r²SCAN gives Tb2Se3 (space group Pnma) a mean Bader basin volume (Tb) of 16.8 Å³ and a mean Bader basin volume (Se) of 30.0 Å³. r²SCAN predicts that TaNb3Se2 (space group C2/m) has an elastic constant (C11) of 205 GPa, an elastic constant (C12) of 80.0 GPa, an elastic constant (C13) of 94.7 GPa, an elastic constant (C22) of 236 GPa, an elastic constant (C23) of 91.9 GPa and an elastic constant (C33) of 219 GPa. r²SCAN predicts that Ir4La2Ge3Sb (space group P-4m2) has a plasma frequency of 3.55 eV, a rms Fermi velocity of 5.17 ×10⁵ m/s, a resistivity times mean free path of 20.5 ×10⁻¹⁶ Ω m², a lowest plasma frequency of 1.41 eV, a highest plasma frequency of 4.23 eV and a resistivity times mean free path along best axis of 14.5 ×10⁻¹⁶ Ω m². r2SCAN+rVV10 predicts that In2SrSe4 (space group I422) has a nearest neighbours (In–Se) of 2.60 Å and a nearest neighbours (Sr–Se) of 3.30 Å. r²SCAN predicts that Ba2RuO6H (space group Cm) has an electron density of states mass of 4.1 m_e, an effective density of conduction states at 300 K of 2.1e+20 per cm³, a distance to the next conduction band of its spin of 0.29 eV, a hole mass of 10 m_e, a hole density of states mass of 11 m_e and an effective density of valence states at 300 K of 9.3e+20 per cm³. r²SCAN predicts that AuFr (space group Cmcm) has a mean Bader charge (Fr) of 0.74 e and a mean Bader charge (Au) of -0.74 e. r2SCAN + SOC predicts that Pb2CN2Cl2 (space group C2/m) has a valence spin splitting of 0.00 meV, a valence spin splitting coefficient α of 0.00 eV Å, a conduction spin splitting of 0.00 meV and a conduction spin splitting coefficient α of 0.00 eV Å. r2SCAN+rVV10 gives CaBa2Sb2 (space group P2_1/c) an electron effective mass of 1.00 electron masses. r²SCAN predicts that AuCuO2 (space group I4_122) has a permittivity at 633 nm (ε1) of 4.1 and a permittivity at 633 nm (ε2) of 1.8. r²SCAN predicts that Zn3Mn2Ti4C3 (space group C2/c) has a formation energy of -0.46 eV per atom. r2SCAN+rVV10 predicts that SnY6Si2Te3 (space group C2/m) has a mean Bader basin volume (Y) of 16.8 Å³, a mean Bader basin volume (Sn) of 40.7 Å³, a mean Bader basin volume (Si) of 36.2 Å³ and a mean Bader basin volume (Te) of 41.2 Å³. r2SCAN+rVV10 shifted to the HSE06 gap gives Bi3CeK3S8 (space group R-3m) a refractive index at 589 nm (across c) of 2.81 and a refractive index at 589 nm (along c) of 2.44. r²SCAN predicts that Pd3Fe (space group P6_3/mmc) has a width of hyperbolic range of 0.00 eV and a mean interband ε2 from 800 to 2500 nm of 40. r2SCAN + SOC gives Pb2OClF (space group Cmme) a valence spin splitting of 0.00 meV, a valence spin splitting coefficient α of 0.00 eV Å, a conduction spin splitting of 0.00 meV and a conduction spin splitting coefficient α of 0.00 eV Å. r²SCAN gives Hf3Te (space group I-4) a calculated band gap of 0.00 eV. r²SCAN gives Pt7ScP2 (space group I4/mmm) a mean Bader basin volume (Sc) of 9.1 Å³, a mean Bader basin volume (Pt) of 17.7 Å³ and a mean Bader basin volume (P) of 11.2 Å³.